First-principles data

compound & system & theory & remark & shortest distance from the molecule's Al to the surface's N [Å] & net Bader charge of the adsorbed molecule [e] \\
\hline
amorphous Si3N4 with 4.3 NH2 and 4.3 NH per nm² & triethylaluminium adsorbed, 1.16 nm² cell & r2SCAN+rVV10 & one patch of a glass that a learned potential made; the slab has a lower form & 2.02 & -0.02 \\